Calculated properties

We ran DFT-r2SCAN on Zn on the Sc site at the Σ5 (210)[001] symmetric tilt grain boundary of L1_2 Al$_3$Sc (0.89 solute atoms per nm²) and found that its closest Zn-Al approach is 2.58 Å, its closest Zn-Sc approach is 2.81 Å and its expansion normal to the boundary relative to the clean boundary is -0.01 Å.

When a CsCl-type RuAl bicrystal with Zn-for-Ru substitution at its Σ5 (310)[001] symmetric tilt boundary (3.55 solute atoms per nm²) is calculated with DFT-r2SCAN, the closest Zn-Al approach is 2.44 Å, the closest Zn-Ru approach is 2.50 Å, the minimum Zn–Zn separation is 2.98 Å, the Bader charge q$_B$ of the Zn impurity is 0.01 e and the expansion normal to the boundary relative to the clean boundary is 0.02 Å.